Simulation summary

| formula | symmetry | case | theory | lowest optical phonon at the zone centre (negative if imaginary) [cm⁻¹] |
|---|---|---|---|---|
| MgTiGa2 | P4/mmm | +0.8% uniaxial strain along [001] | PBEsol | 146.8 |